DFT results

reaction Rh(acac)(cod)* → Rh(acac)* + cod* on Rh(211) precovered with 1.1 acac per nm², 1.78 nm² cell, acac: acetylacetonate, cod: 1,5-cyclooctadiene by RPBE//rev-vdW-DF2 (remark: the barrier may be far too high, as the path may not begin at the reactant's lowest pose; close to its periodic image, so may depend on the cell's size; the clean surface was searched harder than the layer; DFT didn't follow the whole path) → ΔE_TS relative to the clean surface (gas-phase reference for both) 1.10 eV
surface reaction SiH3CH3* → SiH2CH3* + H* over PtSi(011), Si-terminated, axes b < a < c, with a preadsorbed Cl density of 6.3 per nm², slab cell with a surface area of 1.58 nm² by RPBE//rev-vdW-DF2 (remark: the surface itself rearranges; it binds differently on the clean surface) → ΔE_TS relative to the clean surface (gas-phase reference for both) 0.82 eV
reaction MoCp2Cl2* → Mo(cyclo[CCHCHCHCH])CpCl2* + H* on Mo(110) precovered with 24.0 B per nm², slab cell with a surface area of 1.75 nm² by rev-vdW-DF2 (remark: this method missed its lab check on clean surfaces' barriers; the barrier may be too high, as the path starts above the reactants' lowest state; the search may have missed a lower arrangement of the layer; it binds differently on the clean surface; further bonds break past the saddle) → ΔE_TS relative to the clean surface (gas-phase reference for both) 1.90 eV
reaction N2H4* → 2 NH2* on Ru(0001) precovered with 1.3 cod per nm², 1.59 nm² cell, cod: 1,5-cyclooctadiene by RPBE//rev-vdW-DF2 (remark: the clean surface's cell may differ in width) → ΔE_TS relative to the clean surface (gas-phase reference for both) 0.35 eV
SiH3CH3* → SiH2CH3* + H*, Ni/Si-terminated NiSi(111), 1.9 Me-amd nm⁻² precoverage, 1.54 nm² cell, Me-amd: N,N'-dimethylacetamidinate by rev-vdW-DF2 (remark: this method missed its lab check on clean surfaces' barriers; the search may have missed a lower arrangement of the layer; the clean surface's cell may differ in width; it binds differently on the clean surface) → ΔE_TS relative to the clean surface (gas-phase reference for both) 0.22 eV
reaction TiCpCl3* → TiCl3* + (Cp)* on Al-terminated Al3Ti(110) precovered with 2.9 CH3CH(CH2)CH3 per nm², slab cell with a surface area of 1.4 nm² by optB88-vdW//rev-vdW-DF2 (remark: the same calculation in rev-vdW-DF2 missed its lab check on clean surfaces' barriers; the barrier may be too high, as the path starts above the reactants' lowest state; the layer rearranges into a higher form than its reference, and a lower one may exist; the search may have missed a lower arrangement of the layer; the clean surface's value is doubtful) → ΔE_TS relative to the clean surface (gas-phase reference for both) 1.05 eV
reaction Ir(EtCp)(cod)* + O* → Ir(EtCp)* + cyclo[CH(O)CH2CH2CHCHCH2CH2CH]* on Ir(111) precovered with 5.0 O per nm², 1.61 nm² cell, cod: 1,5-cyclooctadiene by rev-vdW-DF2 (remark: this method missed its lab check on clean surfaces' barriers; the clean surface's value is doubtful; DFT didn't follow the whole path; the clean surface's cell may differ in width; it binds differently on the clean surface) → ΔE_TS relative to the clean surface (gas-phase reference for both) 2.09 eV
the reaction Al(CH3CH(CH2)CH3)3* → Al(CH3CH(CH2)CH3)2* + CH3CH(CH2)CH3* on Al/Ni-terminated NiAl(110) precovered with 3.0 (EtCp) per nm², 1.64 nm² cell by RPBE//rev-vdW-DF2 (remark: only an estimate, as no saddle converged; it binds differently on the clean surface) → ΔE_TS relative to the clean surface (gas-phase reference for both) 3.43 eV
SiH3CH3(ads) → SiH2CH3(ads) + H(ads) on Si-terminated CoSi2(111), iPr-amd-precovered at 1.3 nm⁻², 1.49 nm² cell, iPr-amd: N,N'-diisopropylacetamidinate by rev-vdW-DF2 (remark: this method missed its lab check on clean surfaces' barriers; the clean surface's cell may differ in width; it binds differently on the clean surface) → ΔE_TS relative to the clean surface (gas-phase reference for both) 0.32 eV
reaction CH3* → CH2* + H* on Si-terminated C54-TiSi2(111) precovered with 10.3 CH3 per nm², slab cell with a surface area of 1.36 nm² by r2SCAN+rVV10//rev-vdW-DF2 (remark: the same calculation in rev-vdW-DF2 missed its lab check on clean surfaces' barriers; the layer has a lower arrangement that the search missed; the surface itself rearranges; counts from the reactant's rearranged layer; may include a further rebuilding of the surface) → ΔE_TS relative to the clean surface (gas-phase reference for both) 0.87 eV
the reaction Al(CH3)2Cl* → Al(CH3)Cl* + CH3* on Al/Sc-terminated Al3Sc(111) precovered with 2.5 Me-amd per nm², 2.03 nm² cell, Me-amd: N,N'-dimethylacetamidinate by RPBE//rev-vdW-DF2 (remark: the layer rearranges into a higher form than its reference, and a lower one may exist; it binds differently on the clean surface; the clean surface's cell may differ in width) → ΔE_TS relative to the clean surface (gas-phase reference for both) 1.77 eV
the reaction Si2H6* → SiH3SiH2* + H* on Si-terminated Mo3Si(110) precovered with 7.4 Br per nm², 1.35 nm² cell by rev-vdW-DF2 (remark: this method missed its lab check on clean surfaces' barriers; the layer rearranges into a higher form than its reference, and a lower one may exist; it binds differently on the clean surface) → ΔE_TS relative to the clean surface (gas-phase reference for both) 1.99 eV
bond scission in Si3H8* to give SiH3SiH2* and SiH3* on Si-terminated NiSi2(111) with a pre-existing Ni adlayer of 15.6 atoms per nm², slab cell with a surface area of 1.15 nm² by rev-vdW-DF2 (remark: this method missed its lab check on clean surfaces' barriers; the barrier may be far too high, as the path may not begin at the reactant's lowest pose; the saddle is mainly another motion than the bond's breaking; it binds differently on the clean surface) → ΔE_TS relative to the clean surface (gas-phase reference for both) -2.88 eV
reaction H2* → 2 H* on Si-terminated tetragonal WSi2(112) precovered with 4.8 CH per nm², slab cell with a surface area of 1.24 nm² by optB88-vdW//rev-vdW-DF2 (remark: the same calculation in rev-vdW-DF2 missed its lab check on clean surfaces' barriers; the surface itself rearranges; it binds differently on the clean surface) → ΔE_TS relative to the clean surface (gas-phase reference for both) -0.05 eV
Nb(CH3)3Cl2* + Si* → Nb(CH3)3Cl* + SiCl* step on Si-terminated NbSi2(10-12) bearing a Si precoverage of 13.7 atoms per nm², slab cell with a surface area of 1.53 nm² by RPBE//rev-vdW-DF2 (remark: the layer has a lower arrangement that the search missed; the surface itself rearranges) → ΔE_TS relative to the clean surface (gas-phase reference for both) 0.58 eV
the reaction OH* → H* + O* on Ru/Si-terminated CsCl-type RuSi(110) precovered with 10.3 O per nm², 0.97 nm² cell by r2SCAN+rVV10//rev-vdW-DF2 (remark: the same calculation in rev-vdW-DF2 missed its lab check on clean surfaces' barriers; the layer has a lower arrangement that the search missed; the surface itself rearranges; counts from the reactant's rearranged layer; may include a further rebuilding of the surface; the barrier may be too low, as DFT didn't follow the whole path) → ΔE_TS relative to the clean surface (gas-phase reference for both) -0.68 eV